First-principles data

Within HISS, a near-interface Si vacancy, SiO2 on relaxed (001) Si0.25Ge0.75 (8.0 Å into the Si0.25Ge0.75 from interface 1, at a site bonded to 3 Ge + 1 Si, Fermi level at the VBM of Si0.25Ge0.75, against Si) (remark: one site in one model; includes a wider rearrangement of the stack; not converged with the cell's size; not checked against measurements) is found to have a formation energy for a defect charge of 0 of 3.87 eV, a formation energy for a defect charge of -1 of 4.25 eV, a formation energy for a defect charge of -2 of 4.91 eV and a formation energy for a defect charge of -3 of 5.95 eV.

Within DFT (r2SCAN), an O interstitial near where Al2SiO5 meets the (0001) face of GaN (4.6 Å into the amorphous Al2SiO5 from interface 2, the N face, (000-1), of GaN against Al2SiO5, bonded to 2 Al + 1 O at charge 0, bonded to 2 Al at charge -2, Fermi level at the VBM of GaN, against O2 molecules) (remark: one site in one model; its depth differs with its charge; not checked against measurements) is found to have a formation energy for a defect charge of -1 of 1.58 eV.

Cu(CH3C(O)CHC(CH2)O)(acac) adsorbed on Al/Cu-terminated θ-CuAl2(101) (acac: acetylacetonate) was studied in RPBE//rev-vdW-DF2 (remark: the same calculation in rev-vdW-DF2 missed its lab check; some starts fell apart, so it may be short-lived), where its ΔEf [Cu(s), CH4(g), H2O(g), H2(g) reference] equals 11.94 eV.

Within DFT (r2SCAN), an O vacancy near the interface of amorphous SiO2 on β-Ga2O3(-201) (0.9 Å into the β-Ga2O3 from interface 2, at a site bonded to 3 Ga, Fermi level at the VBM of β-Ga2O3, against O2 molecules) (remark: one site in one model; not converged with the cell's size; not checked against measurements) is found to have a formation energy for a defect charge of +2 of 1.35 eV.

Within RPBE//rev-vdW-DF2, CH3CHOH on Mo(110) in the presence of preadsorbed acac (2.3 ligands/nm²) (1.75 nm² cell, acac: acetylacetonate) (remark: the same calculation in rev-vdW-DF2 missed its lab check on clean surfaces; the layer has a lower arrangement that the search missed) is found to have a ΔEf (vs. CH4(g), H2O(g), H2(g)) of 3.00 eV.

Within HISS, Zn on Si's site near the interface of pseudomorphic Si0.75Ge0.25 on Si(001) (2.0 Å into the Si0.75Ge0.25 from interface 1, at a site bonded to 4 Si, Fermi level at the VBM of Si0.75Ge0.25, against hcp Zn and Si) (remark: one site in one model; a hybrid's energy for a metal is a doubtful reference; not checked against measurements) is found to have a formation energy for a defect charge of 0 of 2.62 eV, a formation energy for a defect charge of -1 of 2.70 eV and a formation energy for a defect charge of -2 of 3.24 eV.

SiHCl2 adsorbed on Si-terminated C54-TiSi2(111) precovered with 5.9 I per nm² (1.36 nm² cell) was studied in r2SCAN+rVV10//rev-vdW-DF2 (remark: the same calculation in rev-vdW-DF2 missed its lab check on clean surfaces; the surface itself rearranges; an adsorbed state may be short-lived; the layer has a lower arrangement that the search missed), where its ΔEf (vs. HCl(g), SiH4(g), H2(g)) equals -1.58 eV and its change in E_ads with respect to the pristine surface (positive = less strongly bound) equals 0.72 eV.

Within r2SCAN+rVV10//rev-vdW-DF2, atomic H adsorbed on Al/Co-terminated CoAl(110) precovered with 3.3 PF3 per nm² (0.91 nm² cell) (remark: the same calculation in rev-vdW-DF2 missed its lab check on clean surfaces; the slab's lower magnetic state isn't used) is found to have an E_f [reference species: H2(g)] of -0.86 eV and a change in E_ads with respect to the pristine surface (positive = less strongly bound) of -0.01 eV.

SiH2 adsorbed on Si-terminated Mo3Si(110) precovered with 4.4 Cl per nm² (1.35 nm² cell) was studied in r2SCAN+rVV10//rev-vdW-DF2 (remark: the same calculation in rev-vdW-DF2 missed its lab check on clean surfaces), where its formation energy relative to SiH4(g) and H2(g) equals -1.30 eV and its change in E_ads with respect to the pristine surface (positive = less strongly bound) equals -0.26 eV.

H interstitial close to the Ge(111)/GeO2 interface (2.2 Å into the amorphous GeO2 from interface 1, bonded to 1 O at charge +1, bonded to 1 O at charge -1, Fermi level at the VBM of Ge, against H2 molecules) was studied in HISS (remark: one site in one model; includes a wider rearrangement of the stack; the H stays a proton, with its electrons on the stack's own atoms; not checked against measurements), where its formation energy for a defect charge of -1 equals 1.50 eV.

Within RPBE//rev-vdW-DF2, SiBrCH3* on ScSi(010) (Sc/Si termination, cell with c < a < b) (remark: the same calculation in rev-vdW-DF2 missed its lab check; some starts fell apart, so it may be short-lived) is found to have a formation energy w.r.t. CH4(g) + SiH4(g) + HBr(g) + H2(g) of 0.64 eV.

Within r2SCAN+rVV10//rev-vdW-DF2, AlHCl adsorbed on Al/Cu-terminated η2-CuAl(001) (axes b < c < a) (remark: the same calculation in rev-vdW-DF2 missed its lab check) is found to have a formation energy referenced to solid aluminum and HCl gas of -1.91 eV.

Within HISS, near-interfacial O_i defect in an a-ZrO2/a-Al2O3 stack (2.6 Å into the amorphous Al2O3 from interface 2, bonded to 2 Al + 1 O at charge +2, bonded to 3 Al at charge -2, Fermi level at the VBM of amorphous ZrO2, against O2 molecules) (remark: one site in one model; not checked against measurements) is found to have a formation energy for a defect charge of +2 of -2.04 eV, a formation energy for a defect charge of +1 of -0.08 eV and a formation energy for a defect charge of 0 of 1.12 eV.

cyclo[CCH2CHCHCCH2CHCH] adsorbed on Rh(100) was studied in optB88-vdW//rev-vdW-DF2 (remark: the same calculation in rev-vdW-DF2 missed its lab check), where its formation energy relative to CH4(g) and H2(g) equals 6.68 eV.

interstitial oxygen close to the interface of SiO2 with the (11-20) face of 4H-SiC (0.4 Å into the amorphous SiO2 from interface 2, bonded to 1 C + 2 Si at charge 0, bonded to 2 Si at charge -2, Fermi level at the VBM of 4H-SiC, against O2 molecules) was studied in hybrid DFT (HSE06) (remark: one site in one model; not checked against measurements), where its formation energy for a defect charge of 0 equals 0.73 eV.

interstitial H near the interface of Al2O3 on Ge(001) (0.3 Å into the Ge from interface 2, the lower (001) face of Ge against Al2O3, bonded to 1 O at charge +1, bonded to 1 O at charge -1, Fermi level at the VBM of Ge, against H2 molecules) was studied in DFT (r2SCAN) (remark: one site in one model; not checked against measurements), where its formation energy for a defect charge of +1 equals -0.30 eV.

Within HSE06 (relaxed in HSE06), substitutional F at the O site in amorphous InGaZnO4 (at an O site originally bonded to In at 2.05 Å, In at 2.06 Å, In at 2.12 Å, Fermi level at the conduction band minimum, against ½F2 and ½O2) (remark: a learned potential made the glass; not checked against measurements; one site in one model; includes a lasting rearrangement of the glass) is found to have an energy of formation for charge state -1 of 1.21 eV.

Within RPBE//rev-vdW-DF2, Ir(EtCp) adsorbed on Ir(100) (remark: the same calculation in rev-vdW-DF2 missed its lab check) is found to have a formation energy (reference species: Ir(s), CH4(g), H2(g)) of 6.59 eV.

CH2N adsorbed on Ru/Si-terminated CsCl-type RuSi(110) precovered with 14.4 Si per nm² (0.97 nm² cell) was studied in optB88-vdW//rev-vdW-DF2 (remark: the same calculation in rev-vdW-DF2 missed its lab check on clean surfaces), where its ΔEf (vs. CH4(g), NH3(g), H2(g)) equals 0.48 eV and its change in E_ads with respect to the pristine surface (positive = less strongly bound) equals -0.55 eV.

SiH3SiH2* on Co/Si-terminated CoSi(100) precovered with 8.5 Cl*/nm² (1.17 nm² cell) was studied in rev-vdW-DF2 (remark: this method missed its lab check on clean surfaces; the surface itself rearranges; the layer rearranges into a higher form than its reference, and a lower one may exist), where its formation energy relative to SiH4(g) and H2(g) equals 0.47 eV and its change in E_ads with respect to the pristine surface (positive = less strongly bound) equals 2.90 eV.

atomic C adsorbed on Al-terminated γ-TiAl(110) precovered with 15.3 Al per nm² (1.37 nm² cell) was studied in RPBE//rev-vdW-DF2 (remark: the same calculation in rev-vdW-DF2 missed its lab check on clean surfaces), where its formation energy relative to CH4(g) and H2(g) equals 1.74 eV and its change in E_ads with respect to the pristine surface (positive = less strongly bound) equals 0.10 eV.

oxygen vacancy near the a-HfO2/a-Al2O3 interface (5.0 Å into the amorphous Al2O3 from interface 1, at a site bonded to 3 Al, Fermi level at the VBM of amorphous HfO2, against O2 molecules) was studied in DFT (r2SCAN) (remark: one site in one model; includes a wider rearrangement of the stack; a lower state of another sort isn't counted; not converged with the cell's size; an unsure charge correction; a lower structure may be missing; not checked against measurements), where its formation energy for a defect charge of +2 equals 1.55 eV.

atomic Ta adsorbed on Al-terminated Al3Ta(110) precovered with 17.2 Al per nm² (1.4 nm² cell) was studied in optB88-vdW//rev-vdW-DF2 (remark: the same calculation in rev-vdW-DF2 missed its lab check on clean surfaces; the surface itself rearranges; an adsorbed state may be short-lived), where its formation energy with solid elemental Ta as reference equals 2.01 eV and its change in E_ads with respect to the pristine surface (positive = less strongly bound) equals -0.13 eV.

substitutional Ga on an Al site near the amorphous Al2O3/amorphous InGa3Zn2O8 interface (0.2 Å into the amorphous InGa3Zn2O8 from interface 1, at a site bonded to 5 O, Fermi level at the VBM of amorphous InGa3Zn2O8, against α-Ga and fcc Al) was studied in HISS (remark: one site in one model; a hybrid's energy for a metal is a doubtful reference; not checked against measurements), where its formation energy for a defect charge of 0 equals 3.13 eV.